{"formula": "BaZnCl4", "sg": "Pnna", "xc": "r²SCAN+rVV10", "u_rms(Cl) along a at 298 K [Å]": 0.151, "rms displacement u_rms of Cl along [010] at T = 298 K [Å]": 0.182, "root-mean-square displacement of chlorine along the c axis at 298 K [Å]": 0.170}
{"formula": "Ac2(CN2)S2", "sg": "C2/m", "xc": "r²SCAN", "square root of the per-axis mean-square displacement (MSD) of Ac at 0 K [Å]": 0.032, "square root of the per-axis mean-square displacement (MSD) of C at 0 K [Å]": 0.058, "square root of the per-axis mean-square displacement (MSD) of N at 0 K [Å]": 0.064, "square root of the per-axis mean-square displacement (MSD) of S at 0 K [Å]": 0.053}